AlN (space group P63mc), Al-site In at a full basal ⟨a⟩ screw dislocation, Burgers vector 1/3⟨11-20⟩, line along ⟨11-20⟩, core structure: shuffle set, in the middle of a six-membered ring, one defect per 12.4 Å of line; HSE06 on r2SCAN geometries (remark: the same calculation in r2SCAN missed its lab check in Si); binding energy to the dislocation (positive = attractive) at a Fermi level 0.27 eV above the VBM: 1.07 eV; binding energy to the dislocation (positive = attractive) at a Fermi level 5.28 eV above the VBM: 2.20 eV
initially bare β-Si3N4(10-10), then modified (added HF: 0.8 per nm²), recoil ejection of H from the surface, kick along the outward normal to the H atom, which has 1 H-N bond to the surface and lies 1.33 Å below the highest atom, 1.32 nm² cell at 0 K; r²SCAN; H–N internuclear separation for the bond holding it to the surface before the recoil is applied: 1.02 Å; q_Bader of the kicked H (before the kick): 0.49 e; mean partial charge from Bader analysis on the nitrogen attached to it before momentum transfer: -2.00 e
antipolar orthorhombic (Pbca) ZrO2 with Si on 3.12% of the cation sites and Ce on 3.12% of the cation sites, stress-free, one quasi-random Zr30SiCeO64 cell; DFT-LDA (remark: not checked against measurements); energy referenced to the polar Pca21 structure: 2.1 meV per formula unit
Sn diffusion along the coincidence interface of Cu(111) with Ru(0001), matched at 13:12 surface cells, rotated by 16.1°, Ru strained by -2.7% and -2.7%; RPBE (remark: the same calculation in r2SCAN missed its lab check; an idealized interface); relative energy of substitutional Sn, referenced to the most stable Sn state there: 0.00 eV; ΔE(Sn_Cu–V_Cu) vs. the lowest-energy Sn configuration there: 0.49 eV
aqueous cleavage of the Si-O bond of SiF3-OSO2OH (a cluster model of SiO2 in sulfuric acid) by water (helped by H3PO4), 3 further explicit waters, etchant at 1 mol/L, associative path; ωB97M-V/SMD//B3LYP-D4 (remark: this method missed its lab check; a lower path may exist); electronic part (gas phase) of the Gibbs activation barrier at 25 °C: -14.1 kJ/mol; implicit solvation contribution to the free energy barrier at 25 °C: 53.5 kJ/mol; ΔZPE term of the free-energy barrier ΔG‡ at 25 °C: -7.8 kJ/mol; ΔH_therm contribution to ΔG‡(25 °C): 1.0 kJ/mol; activation entropy term −TΔS‡ at 25 °C: -4.7 kJ/mol
O2 adsorbed on the (131) surface of C54-phase TiSi2 with mixed Si/Ti termination (lattice parameters a < b < c); rev-vdW-DF2 (remark: some starts fell apart, so it may be short-lived); shortest O-Ti distance (adsorbate O, surface Ti): 1.87 Å; shortest O-Si distance (adsorbate O, surface Si): 1.73 Å; O-O bond length of the adsorbed species: 1.46 Å
indium zinc oxide (amorphous, 1 In per 1 Zn), Zn atom (bonded to 4 O; 3.84 Å from the defect) at an O vacancy holding one H (charge +1; as H on metal; the missing O was bonded to 1 In and 2 Zn; nearest metals Zn at 1.7 Å, Zn at 1.9 Å, In at 2.2 Å, Zn at 3.3 Å and Zn at 3.5 Å); HSE06 on r2SCAN geometries (remark: such values missed their lab check; a learned potential made the glass); ⁶⁷Zn quadrupolar coupling constant C_Q: 24.2 MHz
TaB2 (space group P6/mmm), Ca migration by the vacancy mechanism, on Ta's site, paired with a vacancy of Ta; r²SCAN (remark: not checked against measurements; the ideal crystal is unstable in this method); impurity–vacancy binding energy (positive if attractive): 0.01 eV